DFT (r2SCAN) run on Ir3O5 (space group Pmmm) finished: volume = 13.7 Å³/atom
r2SCAN+rVV10 run on Au2RuSe3 (space group Pm) finished: volume = 20.0 Å³/atom
DFT (r2SCAN) run on PdZnP2 (space group Pca21), (100)-oriented surface finished: surface energy = 0.76 J/m2
DFT (r2SCAN) run on monoclinic GaAlO3 (space group C2/m) finished: shear modulus = 96 GPa, Young's modulus = 246 GPa
r2SCAN+U run on BiW2O7 (space group P-1) finished: net magnetic moment = 0.00 μB/atom
HSE06+D3 run on C18H16N4S2 (space group P21/c) finished: formation energy = 0.10 eV/atom
DFT (PBEsol) run on ZrNb3Mn4Sb4 (space group P-43m), (100)-oriented surface finished: surface energy = 1.82 J/m2
hybrid DFT (HSE06) run on BaCeN2 (space group P63/mmc) finished: net magnetic moment = 0.00 μB/atom
DFT (r2SCAN) run on NaRuO(AsO4) (space group C2/c) finished: density = 4.85 g/cm³, cohesive energy = 4.53 eV/atom
DFT (r2SCAN) run on V3CS2 (space group R-3m) finished: formation energy = -0.94 eV/atom
DFT (r2SCAN) run on Mn3B2 (space group Cmmm), (101)-oriented surface finished: surface energy = 2.28 J/m2
DFT (r2SCAN) run on Li4Ca7LaNi4N8 (space group P-4) finished: net magnetic moment = 0.12 μB/atom
r2SCAN+rVV10 run on CeScCdH7 (space group C2/m) finished: density = 5.10 g/cm³, energy above competing phases = 93 meV/atom, cohesive energy = 3.04 eV/atom, states at Fermi level = 0.05 per eV per atom
r2SCAN+rVV10 run on GeV2S7 (space group P-3m1) finished: largest atomic moment = 0.99 μB, magnetisation = 0.00 T, size of the spin polarisation at Fermi level = 0.00 %, lead of parallel spins over the best other order = -51 meV per magnetic atom
GW (G0W0@r2SCAN) run on RbTlI2Br2 (space group Ama2) finished: computed band gap = 4.28 eV
r2SCAN+U run on Cu7PdO6 (space group C2/m) finished: net magnetic moment = 0.00 μB/atom
DFT (r2SCAN) run on MnFeCo2 (space group P4/mmm) finished: shear modulus = 124 GPa, Young's modulus = 310 GPa
DFT (r2SCAN) run on Cs4NaPbNS3 (space group P-1) finished: density = 3.72 g/cm³, energy above competing phases = 110 meV/atom, cohesive energy = 2.96 eV/atom
DFT (r2SCAN) run on Mo4CrFe3Si4 (space group Pm) finished: volume = 13.1 Å³/atom
DFT (r2SCAN) run on V2Co3RhGa2 (space group Pn-3m) finished: density = 8.79 g/cm³, energy above competing phases = 33 meV/atom, cohesive energy = 4.69 eV/atom, states at Fermi level = 0.31 per eV per atom
DFT (r2SCAN) run on BaMg2Te3 (space group Cmcm) finished: density = 4.87 g/cm³, energy above competing phases = 60 meV/atom, cohesive energy = 3.40 eV/atom
r2SCAN+U run on ZnNiFeGaO5 (space group P3m1) finished: largest atomic moment = 3.68 μB, magnetisation = 0.24 T, lead of parallel spins over the best other order = -147 meV per magnetic atom
HSEsol run on InI3 (space group R-3) finished: computed least direct gap = 2.73 eV, density = 5.17 g/cm³, energy above competing phases = -98 meV/atom; vs experiment: InI3 (monoclinic, P21/c): density 4.69 g/cm³ (298 K)
DFT (PBEsol) run on Fe2AlC (space group R-3m) finished: net magnetic moment = 0.00 μB/atom